Simulation summary

- hydroxylated β-Ga2O3(010) at a terminal OH coverage of 5.8 nm⁻² and a bridging OH coverage of 5.8 nm⁻², surface Ga atom (bonded to 5 O, and to O of the adsorbate; 1.7 Å below the adsorbate-free surface's top heavy atom) beside the adsorbed product of the step O-Sn(NMe2)3* + H2O → O-Sn(NMe2)2(OH)* + HNMe2 (earlier: Sn(NMe2)4 binds at O-H and loses NMe2 as HNMe2), coverage = 0.73/nm2: HSE06 ΔSCF on r²SCAN+rVV10 geometries (remark: its lab check passed, but had no case like this; its calibration, in a metal, may not carry over; the product may have lower forms) EB(Ga 2p3/2) (adsorbate-free surface E_vac = 0, calibrated to one experimental line) 1122.56 eV
- clean (10-10)-oriented GaN surface, surface Ga atom (bonded to 3 N, and to F of the adsorbate; 0.1 Å below the adsorbate-free surface's top heavy atom; Ga-N 1.83 to 1.93 Å, Ga-adsorbate F 1.98 Å) beside intact adsorbed WF6, coverage = 1.01/nm2: r²SCAN ΔSCF on r²SCAN+rVV10 geometries (remark: its lab check passed, but had no case like this; partly dissociated, with a bond stretched by over 18%; its calibration, in a metal, may not carry over) EB(Ga 2p3/2) (adsorbate-free surface E_vac = 0, calibrated to one experimental line) 1122.08 eV